formula & symmetry & functional & result \\
\hline
Ca$_3$Ni$_8$Ga & R3m & DFT (r2SCAN) & V$_{zz}$ at the Ga nucleus -0.66 ×10²¹ V/m²; asymmetry parameter of the electric field gradient at Ga 0.00; size of the Ga NMR quadrupolar coupling C$_Q$ 2.72 MHz; highest zero-field quadrupole resonance frequency of the Ga nuclei 1.36 MHz \\
HfAgB & P$\bar{3}$m1 & DFT (r2SCAN) & V$_{zz}$ at the Hf nucleus 10.4 ×10²¹ V/m²; asymmetry parameter of the electric field gradient at Hf 0.00; size of the Hf NMR quadrupolar coupling C$_Q$ 847 MHz; highest zero-field quadrupole resonance frequency of the Hf nuclei 181 MHz; V$_{zz}$ at the Ag nucleus -1.28 ×10²¹ V/m²; asymmetry parameter of the electric field gradient at Ag 0.00 \\
TlCuPS$_3$ & P2$_1$/c & DFT (r2SCAN) & V$_{zz}$ at the P nucleus -0.45 ×10²¹ V/m²; asymmetry parameter of the electric field gradient at P 0.70 \\
TbPdSn & Pnma & DFT (r2SCAN) & V$_{zz}$ at the Pd nucleus 4.67 ×10²¹ V/m²; asymmetry parameter of the electric field gradient at Pd 0.33; size of the Pd NMR quadrupolar coupling C$_Q$ 74.4 MHz; highest zero-field quadrupole resonance frequency of the Pd nuclei 21.9 MHz; V$_{zz}$ at the Sn nucleus 11.5 ×10²¹ V/m²; asymmetry parameter of the electric field gradient at Sn 0.01 \\
Sc2CoZn & P4/mmm & DFT (r2SCAN) & V$_{zz}$ at the Sc nucleus 0.04 ×10²¹ V/m²; asymmetry parameter of the electric field gradient at Sc 0.00; size of the Sc NMR quadrupolar coupling C$_Q$ 0.222 MHz; highest zero-field quadrupole resonance frequency of the Sc nuclei 0.048 MHz; V$_{zz}$ at the Co nucleus 0.63 ×10²¹ V/m²; asymmetry parameter of the electric field gradient at Co 0.00 \\
V6C3N & R3 & DFT (r2SCAN) & V$_{zz}$ at the N nucleus 0.48 ×10²¹ V/m²; asymmetry parameter of the electric field gradient at N 0.00; size of the N NMR quadrupolar coupling C$_Q$ 0.236 MHz; highest zero-field quadrupole resonance frequency of the N nuclei 0.177 MHz \\
Sr$_2$BiCuO$_6$ & C2/m & DFT (r2SCAN) & V$_{zz}$ at the Sr nucleus -7.81 ×10²¹ V/m²; asymmetry parameter of the electric field gradient at Sr 0.58; size of the Sr NMR quadrupolar coupling C$_Q$ 57.6 MHz; highest zero-field quadrupole resonance frequency of the Sr nuclei 9.33 MHz; V$_{zz}$ at the Bi nucleus -36.6 ×10²¹ V/m²; asymmetry parameter of the electric field gradient at Bi 0.13 \\
LaSc$_2$ZrO & P4/mmm & DFT (r2SCAN) & V$_{zz}$ at the O nucleus -0.13 ×10²¹ V/m²; asymmetry parameter of the electric field gradient at O 0.00; size of the O NMR quadrupolar coupling C$_Q$ 0.083 MHz; highest zero-field quadrupole resonance frequency of the O nuclei 0.025 MHz \\
Sr$_2$LaPt & Amm2 & DFT (r2SCAN) & V$_{zz}$ at the La nucleus 12.1 ×10²¹ V/m²; asymmetry parameter of the electric field gradient at La 0.23; size of the La NMR quadrupolar coupling C$_Q$ 60.3 MHz; highest zero-field quadrupole resonance frequency of the La nuclei 12.8 MHz \\
KCN & Cc & DFT (r2SCAN) & V$_{zz}$ at the K nucleus 0.62 ×10²¹ V/m²; asymmetry parameter of the electric field gradient at K 0.26; size of the K NMR quadrupolar coupling C$_Q$ 0.899 MHz; highest zero-field quadrupole resonance frequency of the K nuclei 0.455 MHz; V$_{zz}$ at the C nucleus -7.93 ×10²¹ V/m²; asymmetry parameter of the electric field gradient at C 0.00 \\
Sc$_4$AuAsTe$_2$ & P2/m & DFT (r2SCAN) & V$_{zz}$ at the As nucleus 0.91 ×10²¹ V/m²; asymmetry parameter of the electric field gradient at As 0.90; size of the As NMR quadrupolar coupling C$_Q$ 6.87 MHz; highest zero-field quadrupole resonance frequency of the As nuclei 3.88 MHz \\
TlCuTiTe3 & P21/m & r²SCAN+rVV10 & V$_{zz}$ at the Ti nucleus -2.19 ×10²¹ V/m²; asymmetry parameter of the electric field gradient at Ti 0.18; size of the Ti NMR quadrupolar coupling C$_Q$ 13.1 MHz; highest zero-field quadrupole resonance frequency of the Ti nuclei 2.80 MHz \\